B20 PtAl (P213) by GGA-PBE → electronic density of states near the Fermi level (within about 0.2 eV) 0.184 states/eV per atom
Pb2SnI6 (P3m1), +1.5% biaxial strain in the (0001) plane by PBE0@PBE → theoretical electronic band gap 3.27 eV
W3NbTa2 (#65), +2% biaxial strain in the (001) plane, other dimensions held by r²SCAN → mean NN distance 2.798 Å, min. Ta–1NN distance 2.795 Å, longest center-to-vertex distance in the Ta coordination polyhedron 2.864 Å
HfGeO4 (#115) by GW (G0W0 from PBE) → theoretical electronic band gap 2.35 eV
RuBiFe2O6 (R3), at 3 GPa by GGA-PBEsol → magnetic moment per atom 0.10 μB/atom
SnMg2PBr3 (#123) by SevenNet-l3i5 (machine-learned potential) → bulk modulus B_0 52 GPa
MgB2C2 (#164) by GGA-PBE → formation enthalpy -0.01 eV/atom
BiNaS2 (#166), +1.6% biaxial strain in the (0001) plane, other dimensions held by GGA-PBEsol → minimum optical phonon frequency ω_min at the Γ point (imaginary modes negative) 83.09 1/cm, mean electronic dielectric constant ε_∞ 8.659, static refractive index n(0) averaged over directions 2.943
V3Rh (Pm-3n) by GGA-PBE → cell parameter a 4.774 Å, mass density 7.806 g cm⁻³, mean NN distance 2.457 Å [lab value: a = 4.786 Å (Cr3Si type (A15))]
HgCd2S3 (#156), +1% biaxial strain in the (0001) plane by PBEsol0 → theoretical minimum direct band gap 1.853 eV
SnPbSTe (#160), at 2 GPa by GGA-PBEsol (remark: doubtful: the gap is so narrow that the bands may be crossed or inverted) → theoretical electronic band gap 0.09 eV
MnB2 (P6/mmm), +2.25% biaxial strain in the (0001) plane, other dimensions held by GGA-PBEsol (remark: doubtful) → strain energy per atom 15.19 meV per atom